Simulation summary

FeRe₅ (Cmmm) by PET-OMat-S (machine-learned potential) -> formation energy per atom 0.1 eV atom⁻¹
CaPO3 (R-3) by PBEsol+D3(BJ) (remark: doubtful: it includes the strain energy of another functional's geometry) -> formation energy per atom -2.2 eV atom⁻¹